DFT results

finite-field PBEsol run on OH-terminated monoclinic HfO₂(001) (7.6 bridging OH nm⁻²), those unreacted O-H bonds that were held in place (5 per cell) around the step O-H* + SiMe3(NMe2) → O-SiMe3* + HNMe2, 1.1 nm² per periodic cell (remark: not checked against measurements; the product may have lower forms; each bond is taken as a local mode) finished: total IR absorption intensity of these bonds' stretches in the step's product state (E-field along the surface normal) = 20 km/mol
rev-vdW-DF2 run on sublimation In2(C4H11OSi)2(CH2SiMe3)4(s) → In2(C4H11OSi)2(CH2SiMe3)4(g) (C4H11OSi has SMILES C[Si](C)(C)C[O-], CH2SiMe3 has SMILES C[Si](C)(C)[CH2-]), molecular solid, space group: P1̄, formula units per primitive cell: 2, packing: hypothetical, from the Ga analog (remark: this method missed its lab check on differences between like compounds) finished: zero-point energy change on sublimation = -4.9 kJ mol⁻¹